Computed values

crystal; system; theory; remark; A_iso(⁶⁹Ga) [MHz]; anisotropic part (A∥ − a_iso)/2 of the ⁶⁹Ga hyperfine interaction [MHz]
wurtzite gallium mononitride; Cr_Ga, charge -1, spin 2, about C3v symmetry, nucleus: Ga with 4 N at 1.89 to 1.96 Å, 3.2 Å from the atom with the most spin, mean of 6 alike; PBEsol on HSE06 geometries; the isotropic part lacks core polarization; 21.7; -0.79